Simulation summary

the gas-phase dissociation c-Si6H12 → H11Si6 (SMILES [SiH]1[SiH2][SiH2][SiH2][SiH2][SiH2]1) + H, parent molecule: cyclohexasilane by B2GP-PLYP-D3(BJ)//ωB97X-D3(BJ) (remark: not checked against measurements) → bond dissociation energy at 0 K 3.51 eV
removal of one chlorine atom from an isolated ScCl₃(OH₂) molecule to leave ScCl₂(OH₂) by r²SCAN-D4//ωB97X-D3(BJ) (remark: not checked against measurements) → bond dissociation energy at 0 K 5.27 eV
the gas-phase dissociation BH2(CF3) → BH(CF3) + H by PBE0-D3(BJ)//ωB97X-D3(BJ) (remark: not checked against measurements) → bond dissociation energy at 0 K 4.38 eV
the gas-phase dissociation InMe(nBu) → In(nBu) + CH3 by ωB97M-V//ωB97X-D3(BJ) (remark: not checked against measurements) → bond dissociation energy at 0 K 1.18 eV